First-principles data

| Crystal | Symmetry | Theory | Formation energy referenced to the Pm phases of InGa₅N₆ and InAl₅N₆ [meV atom⁻¹] |
|---|---|---|---|
| InAl3Ga2N6 | Pm | DFT-PBE | -3.219 |